Simulation summary

Calculations on Ta2NbW (space group Fm-3m) with r²SCAN yield a formation energy from the elements of 0.0 eV per atom.

With r²SCAN, we obtain for WNi6Pt5 (space group Immm, no. 71) a formation energy from the elements of -0.1 eV per atom.

Calculations on La3LuZr4O14 (space group R-3m) with r²SCAN yield a formation energy from the elements of -3.8 eV per atom.

Calculations on CoRuIr6 (space group P4/mmm, no. 123) with r²SCAN yield a formation energy from the elements of 0.0 eV per atom.

Calculations on Sn3TeS2 (space group Immm) with r²SCAN+rVV10 yield a formation energy from the elements of -0.3 eV per atom.

With r²SCAN+U, we obtain for Sr2TiMoO6 (space group P21/c) a formation energy from the elements of -3.0 eV per atom.

Calculations on Sc2Ti2SbAs (space group I4mm) with r²SCAN yield a formation energy from the elements of -0.9 eV per atom.

With r²SCAN+rVV10, we obtain for LaAtBr2 (space group P21/m, no. 11) a formation energy from the elements of -2.0 eV per atom.

With r²SCAN+rVV10, we obtain for C11H10ClNO3 (space group P21, no. 4) a formation energy from the elements of -0.3 eV per atom.

With r²SCAN, we obtain for Am(CO3)F (space group P-62m, no. 189) a formation energy from the elements of -2.6 eV per atom.

Calculations on K2LiPbBr5 (space group Cmc21, no. 36) with r²SCAN+rVV10 yield a formation energy from the elements of -1.6 eV per atom.

With r²SCAN, we obtain for SrIr2Al3 (space group Cmcm, no. 63) a formation energy from the elements of -0.8 eV per atom.